First-principles data

## AuRu2Sc3 (space group No. 123)
DFT (PBEsol) results
elastic constant C33: 200.8 GPa
elastic constant C44: 54.51 GPa
Poisson's ratio (Hill average): 0.321
longitudinal speed of sound in a polycrystal: 4.991 km/s
transverse speed of sound in a polycrystal: 2.561 km/s
elastic Debye temperature: 333.7 K

## NpTh3O4Se4 (space group No. 107)
DFT (PBEsol) results
largest spin moment on one atom: 3.185 μB
energy of mixing from NpOSe and ThOSe in the P4/nmm structure: 36.59 meV/atom

## Co3ZrB2 (space group No. 166), substitutional W impurity at the Zr site (site 1 of 2), 1 in 6
optB88-vdW results
remark: doubtful: it includes the strain energy of another functional's geometry
substitution energy: 1.29 eV

## SnGe3Si6 (space group No. 160), substitutional P impurity at the Si site (site 6 of 6), 1 in 42
DFT (r2SCAN) results
remark: doubtful
substitution energy: 0.50 eV

## LiYF4 (space group I41/a), (001) surface, 13.3 Å film
DFT (PBEsol) results
electron affinity: 1.68 eV

## WV3 (space group No. 225), (110) slab, 4.3 Å film
LDA+SOC results
work function: 4.92 eV

## Ti2WSiC4 (space group No. 156), substitutional Cr impurity at the W site, 1 in 4
DFT (r2SCAN) results
remark: doubtful: the average over energy may be far from the value at the Fermi level itself, and can even change the other way
density of states within about 0.4 eV of the Fermi level: 0.246 states/eV per atom
spin polarisation near the Fermi level: -7.76 %

## Y3Ge2Si2 (space group No. 12), (001) slab, 6.7 Å film
HSEsol results
remark: doubtful: it includes the strain energy of another functional's geometry
surface energy: 1.15 J/m2